{"compound": "Ge2Si3C3Sn2", "space_group": "R3m", "system": "(11-20) surface, 7.3 Å film", "method": "r2SCAN", "remark": "doubtful: it includes the strain energy of another functional's geometry", "surface energy [J/m²]": 0.97}
{"compound": "ordered Ga0.25Al0.75Sb", "space_group": "R3m, no. 160", "system": "(11-20) facet, d_slab = 10.9 Å", "method": "PET-OMat-S (machine-learned potential)", "surface energy [J/m²]": 0.52}
{"compound": "rock-salt indium monoarsenide", "system": "(001) facet, d_slab = 14.4 Å", "method": "PBE+D3(BJ)", "remark": "doubtful: it includes the strain energy of another functional's geometry", "surface energy [J/m²]": 0.60, "experiment": "InAs (F-43m): surface energy = 0.43 J/m² (single crystal, (110) face, indentation)"}
{"compound": "HfNiSi4", "space_group": "R-3m", "system": "(11-20) surface, 7.3 Å film", "method": "PET-OMAD-S (machine-learned potential)", "surface energy [J/m²]": 1.60}
{"compound": "MoVGe4", "space_group": "P2_1/m, no. 11", "system": "(100) facet, d_slab = 6.3 Å", "method": "PBEsol", "surface energy [J/m²]": 1.94}
{"compound": "Rh3Te4", "space_group": "C2/m, no. 12", "system": "(001) facet, d_slab = 11.8 Å", "method": "AM05", "remark": "doubtful: it includes the strain energy of another functional's geometry", "surface energy [J/m²]": 1.12}
{"compound": "ordered Ga0.8Al0.2As", "space_group": "Imm2, no. 44", "system": "(100) facet, d_slab = 8.1 Å", "method": "PET-MAD-S 1.6 (machine-learned potential)", "surface energy [J/m²]": 0.71}
{"compound": "titanium digermanide", "space_group": "Immm, no. 71", "system": "(010) facet, d_slab = 3.5 Å", "method": "PBE", "remark": "doubtful: it includes the strain energy of another functional's geometry", "surface energy [J/m²]": 0.96}
{"compound": "GaAl2N3", "space_group": "P3m1", "system": "(11-20) surface, 7.8 Å film", "method": "PBE+D3", "remark": "doubtful: it includes the strain energy of another functional's geometry", "surface energy [J/m²]": 2.41}
{"compound": "Ag3V", "space_group": "Pm-3m, no. 221", "system": "(111) facet, d_slab = 7.2 Å", "method": "MACE-MPA-0 (machine-learned potential)", "surface energy [J/m²]": 0.82}
{"compound": "CsCl-type MgPd", "space_group": "Pm-3m", "system": "(110) surface, 4.5 Å film", "method": "LDA (VWN)", "remark": "doubtful: it includes the strain energy of another functional's geometry", "surface energy [J/m²]": 1.31}
{"compound": "beta-TaNO", "system": "(001) facet, d_slab = 7.6 Å", "method": "MACE-MPA-0 (machine-learned potential)", "surface energy [J/m²]": 1.35}
{"compound": "rock-salt NaCl", "space_group": "Fm-3m, no. 225", "system": "(001) facet, d_slab = 11.2 Å", "method": "LDA", "remark": "doubtful: it includes the strain energy of another functional's geometry", "surface energy [J/m²]": 0.25, "experiment": "surface energy = 0.3 J/m² ((001) face, extrapolated to 0 K, cleavage or contact angle)"}
{"compound": "W3Mo2", "space_group": "C2/m", "system": "(110) surface, 4.2 Å film", "method": "PBE", "remark": "doubtful: it includes the strain energy of another functional's geometry", "surface energy [J/m²]": 3.14}
{"compound": "WMo", "space_group": "Cmmm", "system": "(010) surface, 13.5 Å film", "method": "EAM (force field)", "surface energy [J/m²]": 2.38}
{"compound": "gallium(III) antimonide", "space_group": "I-4m2, no. 119", "system": "(100) facet, d_slab = 16.3 Å", "method": "PBEsol", "surface energy [J/m²]": 0.48}